## BaSrPtO3 (C2/m), Cl_O (site 2 of 3), 1 in 18
r²SCAN results
substitution energy: 1.7 eV

## L12 TaCo3 (Pm-3m), Cr substituting for Co, 1 in 24
r²SCAN results
remark: doubtful: the cells may be in different spin or electronic states, so their differences needn't come from the stated change
substitution energy: 0.0 eV

## Sr3Pd7Si2 (C2/m), Bi_Si, 1 in 6
BEEF-vdW results
remark: doubtful: it includes the strain energy of another functional's geometry
substitution energy: 1.8 eV

## L12 Pd3Sn (Pm-3m), Mo substituting for Pd, 1 in 24
MACE-MPA-0+D3(BJ) (machine-learned potential) results
substitution energy: 2.0 eV

## Ti2InN (R-3m), Sn_In, 1 in 7
HSE06 results
substitution energy: 0.2 eV

## Cd2Hg2S3Se (Pm), I_Se, 1 in 4
PET-OMat-S (machine-learned potential) results
substitution energy: 0.0 eV

## HfRhAs (Pnma), Ga substituting for As, 1 in 8
r²SCAN results
substitution energy: 0.7 eV

## In2Ga5P7 (Cm), Hf substituting for In (site 2 of 2), 1 in 4
r2SCAN+rVV10 results
substitution energy: 0.4 eV

## Au3Cu (Pm-3m), Mo_Au, 1 in 24
PBEsol results
substitution energy: 1.6 eV

## ordered Ge0.3125Si0.6875 (Cm), P_Si (site 11 of 11), 1 in 22
SevenNet-0 (machine-learned potential) results
substitution energy: -0.1 eV

## VHf2NbC4 (P-1), B substituting for C (next to 3 Hf, 1 Nb and 2 V), 1 in 16
PBEsol results
substitution energy: 0.4 eV

## 6R-tantalum disulphide, Ce_Ta (site 2 of 2), 1 in 8
rVV10 results
substitution energy: 0.0 eV

## chalcopyrite zinc silicon diarsenide (I-42d), Bi_As, 1 in 16
TPSS results
remark: doubtful: it includes the strain energy of another functional's geometry
substitution energy: 1.3 eV

## Sc2Ga2AlN5 (R3m), Zr substituting for Sc (site 2 of 2), 1 in 8
HSE06 results
substitution energy: 1.6 eV

## Sn3Ge3Si2 (Pm), In substituting for Sn (next to 1 Ge, 1 Si and 2 Sn), 1 in 12
r²SCAN results
substitution energy: 0.1 eV

## Sn7Ge2Si5 (Imm2), Bi_Sn (site 6 of 7), 1 in 14
HSE06 results
remark: doubtful: it includes the strain energy of another functional's geometry
substitution energy: 1.0 eV

## Cu2CdSiSe4 (Pmn21), Nb substituting for Cd, 1 in 4
PBEsol results
substitution energy: 2.1 eV

## Zr8In2C3N3 (P-3m1), Pb_Zr (next to 6 C), 1 in 24
PBEsol results
substitution energy: 7.7 eV

## tetragonal strontium molybdate(VI), Al_Mo, 1 in 4
BEEF-vdW results
substitution energy: 5.0 eV

## Ta8Pt (Fmmm), W_Ta (next to 8 Ta), 1 in 32
HSE06 results
remark: doubtful: it includes the strain energy of another functional's geometry
substitution energy: -0.2 eV

## calcium thiosilicate (Ca2SiS4) (Fddd), Na_Ca, 1 in 8
r2SCAN+D3(BJ)-ATM results
remark: doubtful: it includes the strain energy of another functional's geometry
substitution energy: 3.6 eV

## ScPd5As (P4/mmm), Ga_As, 1 in 4
r2SCAN-L results
remark: doubtful: it includes the strain energy of another functional's geometry
substitution energy: -0.6 eV

## MgV2O4 (I41/amd), Na substituting for Mg, 1 in 4
PBEsol results
remark: not the ground state
substitution energy: 1.4 eV

## CuHg2AlTe4 (Pmn21), Ni_Al, 1 in 4
WC results
remark: doubtful: it includes the strain energy of another functional's geometry
substitution energy: 1.4 eV

## Sr2Rh2Ga3 (C2/m), Ru_Rh, 1 in 8
GAM results
remark: doubtful: it includes the strain energy of another functional's geometry
substitution energy: 1.2 eV

## LaPd2SbP (Cmme), Ag_Pd (5-fold site), 1 in 12
HSE06 results
substitution energy: 1.8 eV

## LaPd9In2 (P4/mmm), Mg_In, 1 in 4
PET-MAD-S 1.6 (machine-learned potential) results
substitution energy: 0.1 eV

## TaNbAsP (Cc), Pb_As (site 1 of 2), 1 in 8
r2SCAN+SOC results
remark: doubtful: it includes the strain energy of another functional's geometry
substitution energy: 3.4 eV

## Ti2NbRuAl4 (Pmmm), Ta_Nb, 1 in 4
HSE06 results
remark: doubtful: it includes the strain energy of another functional's geometry
substitution energy: 0.3 eV

## clausthalite (lead monoselenide), N_Se, 1 in 16
r²SCAN results
substitution energy: 3.9 eV

## La3LuO6 (Pm), N_O (site 1 of 6), 1 in 18
TM results
remark: doubtful: it includes the strain energy of another functional's geometry
substitution energy: 5.3 eV

## SrMgAu5 (I-4m2), Pb_Mg, 1 in 4
HSE06 results
substitution energy: 1.2 eV